compound  symmetry  system  functional  hole mass (harmonic mean over directions) [m_e]
Zn3Hg5Se4Te4  #156  ordered, space group Cm, 50% unlike pairs  SOGGA11  0.143